Simulation summary

Compound & Symmetry & System & Method & Remark & Lattice thermal conductivity (T = 300 K, boundary mean free path Λb = 20 nm) [W m⁻¹ K⁻¹] & Lattice thermal conductivity (T = 300 K, boundary mean free path Λb = 100 nm) [W m⁻¹ K⁻¹] & Lattice thermal conductivity (T = 300 K, boundary mean free path Λb = 1000 nm) [W m⁻¹ K⁻¹] \\
\hline
4H-silicon carbide & P63mc, no. 186 & silicon vacancies, 4H phase, 1×10²⁰ cm⁻³ defects on Si h sites, charge state +2, without free-carrier scattering, orientationally averaged & HSE06 (partly with r2SCAN force constants) + T-matrix and Boltzmann transport & the same calculation in r2SCAN missed its lab check on dopants that give free carriers; the defect's scattering is probably a little low; the change in the bonds probably reaches beyond the atoms calculated; from a small supercell, whose images affect the defect strongly; a lower structure may have been missed; this charge state may not be the stable one & 21.2 & 38.3 & 61.9 \\